intermediate 2 for NH3-aided hydrolysis of the Si–Ge bond of Si(OH)3–GeH3, a cluster model of SiGe, in water, 3 further explicit waters, etchant at 1 mol/L, associative path; at this point: adduct
functional: B3LYP-D4/C-PCM
Si–Ge(leaving group) distance: 2.415 angstrom

the first transition state in the aqueous cleavage of the Si-Ge bond of Si(OH)3-GeH3 (a cluster model of SiGe) by F⁻ with NH4⁺, 3 further explicit waters, etchant at 1 mol/L, its parts already together, associative path; at this point: Si-F forms
functional: B3LYP-D4/C-PCM
Si–Ge(leaving group) distance: 2.379 angstrom
imaginary frequency magnitude: 122 cm^-1
r(Si–F, forming): 2.214 angstrom
forming bond–leaving group bond angle: 80 deg

TS3 (aqueous Si–Ge cleavage by NH2O⁻, SiH(GeH3)2-GeH3 cluster model of SiGe), 3 further explicit waters, etchant at 1 mol/L, associative path; at this point: H transfer
functional: B3LYP-D4/C-PCM
Si–Ge(leaving group) distance: 4.679 angstrom
imaginary frequency magnitude: 1295 cm^-1

second transition state in the aqueous oxidation of the Si-Ge bond of SiH2(GeH3)-GeH3 (a cluster model of SiGe) by HO2⁻, 4 further explicit waters, etchant at 1 mol/L, multistep oxidation; at this point: Ge-O forms, Si-Ge breaks, O-O breaks and H transfer
functional: B3LYP-D4/C-PCM
Si–Ge(leaving group) distance: 2.606 angstrom
imaginary frequency magnitude: 345 cm^-1

the first intermediate in the aqueous cleavage of the Si-Ge bond of Si(GeH3)2(OH)-GeH3 (a cluster model of SiGe) by OH⁻ with N(CH3)4⁺, 3 further explicit waters, etchant at 1 mol/L, its parts already together, associative path; at this point: adduct
functional: B3LYP-D4/C-PCM
Si–Ge(leaving group) distance: 2.415 angstrom

transition state in the aqueous oxidation of the Si-Ge bond of SiH(GeH3)2-GeH3 (a cluster model of SiGe) by peracetic acid with HF, 3 further explicit waters, etchant at 1 mol/L, its parts already together, one-step oxidation; at this point: Si-O forms, Ge-O forms, Si-Ge breaks, O-O breaks and 2 H transfers
functional: B3LYP-D4/C-PCM
Si–Ge(leaving group) distance: 2.481 angstrom
imaginary frequency magnitude: 537 cm^-1
r(Si–O, forming): 1.847 angstrom
forming bond–leaving group bond angle: 76 deg

TS1 for Si–Ge cleavage by HF in the SiGe cluster model Si(GeH3)(OH)F-GeH3 in aqueous solution, 3 further explicit waters, etchant at 1 mol/L, associative path; at this point: Si-F forms and 2 H transfers
functional: B3LYP-D4/C-PCM
Si–Ge(leaving group) distance: 2.396 angstrom
imaginary frequency magnitude: 144 cm^-1
r(Si–F, forming): 2.247 angstrom
forming bond–leaving group bond angle: 83 deg

the first transition state in the aqueous oxidation of the Si-Ge bond of Si(GeH3)3-GeH3 (a cluster model of SiGe) by H2O2 with F⁻, 3 further explicit waters, etchant at 1 mol/L, its parts already together, multistep oxidation; at this point: Si-O forms and 2 H transfers
functional: B3LYP-D4/C-PCM
Si–Ge(leaving group) distance: 2.392 angstrom
imaginary frequency magnitude: 107 cm^-1
r(Si–O, forming): 2.270 angstrom
forming bond–leaving group bond angle: 85 deg

second intermediate on the aqueous F⁻ pathway for breaking the Si-Ge bond of the Si(OH)3-Ge(GeH3)3 cluster representing SiGe, 3 further explicit waters, etchant at 1 mol/L, associative path; at this point: with the bond broken and a new group on the center
functional: B3LYP-D4/C-PCM
Si–Ge(leaving group) distance: 4.210 angstrom
new Si–F bond length: 1.610 angstrom
entering group–reaction centre–leaving group bond angle: 101 deg

the first transition state in the aqueous cleavage of the Si-Ge bond of Si(OH)3-GeH3 (a cluster model of SiGe) by water (helped by H3PO4), 3 further explicit waters, etchant at 1 mol/L, associative path; at this point: Si-O forms
functional: B3LYP-D4/C-PCM
Si–Ge(leaving group) distance: 2.387 angstrom
imaginary frequency magnitude: 67 cm^-1
r(Si–O, forming): 2.236 angstrom
forming bond–leaving group bond angle: 81 deg

first transition state in the aqueous oxidation of the Si-Ge bond of Si(GeH3)2(OH)-GeH3 (a cluster model of SiGe) by H2O2 with NH3, 3 further explicit waters, etchant at 1 mol/L, its parts already together, multistep oxidation; at this point: Si-O forms
functional: B3LYP-D4/C-PCM
Si–Ge(leaving group) distance: 2.393 angstrom
imaginary frequency magnitude: 104 cm^-1
r(Si–O, forming): 2.467 angstrom
forming bond–leaving group bond angle: 80 deg